DFT results

monolayer of GeSe isostructural with SnS, biaxially strained by +1%, polar distortion removed, polar-phase cell retained by r2SCAN meta-GGA (remark: not checked against measurements) → ΔE vs. the polar structure 787.56 meV per 4-atom cell